Calculated properties

An O atom (bonded to 1 In and 2 Ga; 3.86 Å from the defect) at an O vacancy holding one H (charge -1; as H on metal; the missing O was bonded to 3 In and 1 Ga; nearest metals In at 2.1 Å, In at 2.3 Å, Ga at 2.4 Å, In at 2.6 Å and Ga at 3.7 Å) in amorphous InGaZnO4 was studied in r2SCAN meta-GGA (remark: not checked against measurements; a learned potential made the glass; metals trap two of the electrons, and in HSE06 such forms are almost never as stable as charge +1; without the cell's charged background, about 0.2 eV higher per unit of positive charge; with the core hole its sign may differ), where its initial-state O 1s binding-energy shift (relative to its element's mean in the defect-free film) equals 0.13 eV and its initial-state O 1s binding-energy shift (relative to the same atom without the defect) equals 0.01 eV.
the rock-salt TaC(001) / bcc W(110) junction (listed from the bottom up, matched at 5:7 surface cells, strained by up to 0.3%, each crystal's close-packed rows turned from the last one's by 9°) was studied in LAK + Landauer transport (remark: the same calculation in r2SCAN missed its lab check on sharp joins of pure metals; an idealized interface), where its specific resistance equals 2.31 fΩ m², its mean electron reflection probability (incident from the lower TaC) equals 69.8 %, its mean electron reflection probability (incident from the upper W) equals 59.9 % and its Landauer conductance per area equals 0.2802 ×10¹⁵ S/m².
cubic Laves phase YAl$_{2}$ (at the r2SCAN equilibrium geometry) was studied in r2SCAN meta-GGA, where its product ρλ of resistivity and mean free path (constant mean free path) equals 17.5 ×10⁻¹⁶ Ω m².
Within rev-vdW-DF2, the reaction PF2O* → PFO* + F* on Ru(0001) is found to have a P-F distance in the transition state (breaking bond) of 2.55 Å, a magnitude of the transition state's imaginary frequency (rigid slab) of 148 cm-1, a net Bader charge on the adsorbate in the transition state of -0.80 e and a zero-point correction to the forward barrier of -0.04 eV.